According to PBEsol+D3(BJ), CuSnAsSb (space group R3m) (remark: doubtful: it includes the strain energy of another functional's geometry) has a ΔEf of 0.21 eV per atom.
According to HSE06, ScYO2 (space group #166) has a ΔEf of -2.94 eV per atom.
According to r2SCAN+D3(BJ), Sc2Pt3Al (space group #166) has a ΔEf of -1.24 eV per atom.
At the r2SCAN level, Zn3Se2Te (space group C222) shows a ΔEf of -0.56 eV per atom.
At the r2SCAN level, In2SnSe (space group #122) shows a ΔEf of -0.31 eV per atom.
At the PBEsol level, Hf2Ti3Mn (space group R-3m) shows a ΔEf of -0.05 eV per atom.
At the PET-OMat-S (machine-learned potential) level, CsRb2Au3 (space group #123) shows a ΔEf of -0.31 eV per atom.
At the PBEsol level, CdV4GaC2 (space group #187) shows a ΔEf of -0.49 eV per atom.
According to r2SCAN+D3(BJ)-ATM, CsRb4I4Cl (space group #71) has a ΔEf of -1.98 eV per atom.
According to LDA, Sn2CuIn (space group P4/mmm) has a ΔEf of 0.22 eV per atom.
According to PET-OMat-S+D3(BJ) (machine-learned potential), RbMgSb (space group #129) has a ΔEf of -0.57 eV per atom.
According to HSE06, TaNb5Fe2 (space group I4/mmm) has a ΔEf of 0.08 eV per atom.
According to PBEsol, Ti2Pd3Ag (space group #99) has a ΔEf of -0.52 eV per atom.
At the r2SCAN level, thortveitite-type lutetium pyrosilicate shows a ΔEf of -3.49 eV per atom.
According to PBEsol+D3(BJ), Mg2Zn2SSe3 (space group #25) has a ΔEf of -0.91 eV per atom.
At the LDA level, La6Ge2Se3S (space group #5) (remark: doubtful: it includes the strain energy of another functional's geometry) shows a ΔEf of -1.70 eV per atom.
At the LDA+SOC level, Te4As3PI4 (space group P3m1) (remark: doubtful: it includes the strain energy of another functional's geometry) shows a ΔEf of -0.25 eV per atom.
At the PET-OMAD-S (machine-learned potential) level, Ta4Ti2C3 (space group P3m1) shows a ΔEf of -0.69 eV per atom.
At the AM05 level, Cu2Sn2AsBiSb2 (space group #5) (remark: doubtful: it includes the strain energy of another functional's geometry) shows a ΔEf of 0.10 eV per atom.
At the optB86b-vdW level, NaLiBe2P2 (space group #164) shows a ΔEf of -0.55 eV per atom.
According to r2SCAN, Ru2CoAl3 (space group #164) has a ΔEf of -0.67 eV per atom.
According to r2SCAN+rVV10, TaAuCu (space group #187) has a ΔEf of -0.04 eV per atom.
According to r2SCAN, NbIrTiAl (space group #216) (remark: not the ground state) has a ΔEf of -0.59 eV per atom.
According to SevenNet-0 (machine-learned potential), YZrSn (space group P4/nmm) has a ΔEf of -0.64 eV per atom.
At the LDA level, Mg4N2BrI (space group #166) shows a ΔEf of -1.02 eV per atom.
At the r2SCAN+SOC level, BaCu3 (space group #166) shows a ΔEf of -0.03 eV per atom.
At the HSE06 level, SrReF6 (space group #148) shows a ΔEf of -3.00 eV per atom.
According to revTPSS, PdAg (space group #227) (remark: doubtful: it includes the strain energy of another functional's geometry) has a ΔEf of -0.05 eV per atom.
According to r2SCAN, LiNaZnS2 (space group #15) has a ΔEf of -1.19 eV per atom.
According to HSE06, WCrO4 (space group #71) has a ΔEf of -2.18 eV per atom.
At the SG4 level, ordered Zn0.25Hg0.75Te (space group #215) shows a ΔEf of -0.17 eV per atom.
According to r2SCAN, TiIrRhAl (space group #119) has a ΔEf of -1.09 eV per atom.